Crystal	Space group	System	Functional	Remark	Result
americium oxybromide	-	nanosheet	r2SCAN meta-GGA	-	largest single-site spin moment (m_max) 5.421 μB
NiAu3In	I4mm	-	DFT (PBEsol)	-	calculated band gap 0.00 eV
ordered Nb3Mo0.25W0.75	#139	biaxially strained by -0.5% in the (001) plane	DFT (PBEsol)	-	mean atomic volume 16.8 Å^3/atom
hafnium diselenide	#62	-	r2SCAN+D3(BJ)	-	Debye temperature (elastic) 214.6 K
ordered YAs0.5Sb0.5	#123	-	SevenNet-0 (machine-learned potential)	-	C44 15.89 GPa; Poisson's ratio (Voigt–Reuss–Hill average) 0.326; polycrystalline longitudinal elastic wave velocity vl 4.258 km s⁻¹; transverse sound velocity vt of the polycrystalline aggregate 2.164 km s⁻¹; Debye temperature (elastic) 238.9 K
Au2Ag6Bi	Immm	+1.5% shear strain between [100] and [001]	HSE06 hybrid DFT	doubtful	average DOS within approximately ±0.2 eV of the Fermi level 0.219 states/eV per atom
HfOSe	#129	biaxially strained by -0.75% in the (110) plane	WC	-	calculated smallest direct gap 0.755 eV
Ag2BaS3SeSi	#35	-	mBEEF	-	average electron effective mass 0.25 m0
hematophanite (ClFe3O8Pb4)	-	under 3 GPa	PBEsol+DMFT	-	maximum PM-phase persistent d-shell moment 4.670 μB; largest instantaneous d-shell magnetic moment 4.701 μB
AlCo2Si	#225	FM	r2SCAN meta-GGA	-	C44 145.6 GPa; largest single-site spin moment (m_max) 0.735 μB; Poisson's ratio (Voigt–Reuss–Hill average) 0.265; polycrystalline longitudinal elastic wave velocity vl 7.602 km s⁻¹; transverse sound velocity vt of the polycrystalline aggregate 4.296 km s⁻¹; Debye temperature (elastic) 643.5 K
PbMgAsO4F	C2/c	-	HSE06+BSE	-	electron–hole binding energy of the lowest direct excitonic state 0.731 eV; RI at 589 nm (incl. excitons) 2.068
CuGaSi2O6	R3	-1% biaxial strain in the (0001) plane	DFT-LDA	doubtful	hole conductivity effective mass (directional harmonic mean) 4.256 m0
Ge6SiC	P3m1	-	GFN1-xTB (tight binding)	-	mean atomic volume 21.2 Å^3/atom
Cu2Se3Si	#9	biaxially strained by -0.8% in the (010) plane	N12-SX	-	calculated band gap 1.52 eV
Ga5In2P7	#160	-	DFT-LDA	doubtful: it includes the strain energy of another functional's geometry	enthalpy of formation -0.31 eV per atom
ordered Cd0.5Zn0.5SiO3	#156	-	LDA (VWN)	-	calculated band gap 0.35 eV
Hf2Rh3Y2	#166	-	DFT (PBEsol)	-	mean atomic volume 20.7 Å^3/atom
Ag4BiSbSn2	#22	-	DFT (PBEsol)	-	density 8.899 g/cc; mean nearest-neighbour (NN) spacing 2.815 Å; lattice parameter a 8.063 Å; b-axis lattice constant 8.115 Å; mean distance d_avg of the 6 nearest atoms from the Ag site 2.857 Å
BiCu6SbSe8	#38	-	r2SCAN-L	doubtful: the average over energy may be far from the value at the Fermi level itself, and can even change the other way	average DOS within approximately ±0.4 eV of the Fermi level 0.587 states/eV per atom
AgAl3Cu3	#146	-	PET-OMAD-S (machine-learned potential)	-	total energy minus that of the P1 configuration in which 50% of pairs are unlike 9.673 meV per atom
BaPt2B2	I4/mmm	-	MS2	-	average DOS within approximately ±0.2 eV of the Fermi level 0.264 states/eV per atom
Ga2NY6	#225	-	HSE06 hybrid DFT	-	bulk modulus K 65 GPa
Be3S5Se2Zn4	#160	-	MACE-MPA-0 (machine-learned potential)	-	enthalpy of formation -0.83 eV per atom
TaN	P-62m	-	r2SCAN meta-GGA	-	average DOS within approximately ±0.2 eV of the Fermi level 0.086 states/eV per atom; total energy with respect to the WC structure type -20.82 meV per atom